First-principles data

BaGeSi<sub>3</sub>O<sub>9</sub> [P-6c2, #188] was studied in r²SCAN, where its 11 component of the elastic stiffness tensor in Voigt notation equals 223 GPa, its 12 component of the elastic stiffness tensor in Voigt notation equals 77.8 GPa, its 13 component of the elastic stiffness tensor in Voigt notation equals 91.2 GPa, its 33 component of the elastic stiffness tensor in Voigt notation equals 261 GPa and its 44 component of the elastic stiffness tensor in Voigt notation equals 65.7 GPa.
Within r²SCAN, CaSc<sub>4</sub>S<sub>6</sub> (calcium scandium sulfide) [Cmcm, #63] is found to have a reflectance dip wavelength of 680 nm and a reflectivity at the dip of 6 %.
Hf3NiPdAuAl3 [P-6] was studied in r²SCAN, where its unscreened Drude plasma energy equals 2.89 eV, its lowest of the three principal unscreened plasma energies equals 0.97 eV, its position of the lowest plasmon resonance equals 16.11 eV, its solar-weighted absorptance of an optically thick sample equals 44 %, its T<sub>vis</sub> of a 10 nm film equals 22 % and its spectral width of the indefinite-permittivity range equals 0.26 eV.
Within r²SCAN, Co3ErSi2 [No. 74] is found to have a spectral width of the indefinite-permittivity range of 0.00 eV and an interband ε<sub>2</sub> averaged over 800–2500 nm of 35.